Within r2SCAN, the (001) face of Ni₅GeAs₂ (Immm) (16.8 Å thick film) is found to have a surface energy γ of 1.10 J m-2.
Within r2SCAN, the (112̄0) face of InAl₃P₂Sb₂ (P3m1) (6.3 Å thick film) is found to have a surface energy γ of 0.63 J m-2.
The (010) face of Hf₂S₃ (C2/m) (21.2 Å thick film) was studied in MACE-MPA-0 (machine-learned potential), where its surface energy γ equals 0.52 J m-2.
Within PET-OMAD-S (machine-learned potential), the (112̄0) face of Y₅N (R3̄m) (5.2 Å thick film) is found to have a surface energy γ of 1.06 J m-2.